Computed values

Formula & Symmetry & System & Functional & Remark & ³¹P isotropic hyperfine interaction a$_{iso}$ [MHz] & ³¹P anisotropic hyperfine coupling constant b (A∥ = a + 2b) [MHz] \\
\hline
zinc-blende GaP & F-43m & Pt on Ga's site, charge +1, spin 1, about Cs symmetry, nucleus: P with 4 Ga at 2.36 to 2.37 Å, 5.93 Å from the atom with the most spin, mean of 3 alike & hybrid DFT (HSE06) & the ground state is unsure; the isotropic part lacks core polarization & 20.3 & 4.73 \\